Pd1 Ti1 Zr1 (space group P4/mmm)
functional: PBEsol
elastic modulus C33: 163.7 GPa
elastic modulus C44: 76.11 GPa
Poisson's ratio (Voigt–Reuss–Hill average): 0.341
longitudinal wave speed c_L in a polycrystal: 5.221 km/s
shear sound speed (polycrystalline): 2.568 km/s
elastic Debye temperature θ_D: 330.6 K

Ag1 Ir1 O6 Pd2 (space group R3)
functional: r²SCAN
elastic modulus C33: 165.2 GPa
elastic modulus C44: 11.18 GPa
Poisson's ratio (Voigt–Reuss–Hill average): 0.436
longitudinal wave speed c_L in a polycrystal: 4.682 km/s
shear sound speed (polycrystalline): 1.572 km/s
elastic Debye temperature θ_D: 234.1 K